With PBEsol, we obtain for Co_Si substitutional defect at the Σ9 (221)/[1-10] symmetric tilt GB in fluorite CoSi2 (0.79 solutes per nm² of boundary) (remark: not checked against measurements; a lower, rearranged form isn't counted) a segregation energy from the same sort of site in bulk CoSi2 (negative if bound) (most stable site) of -1.15 eV.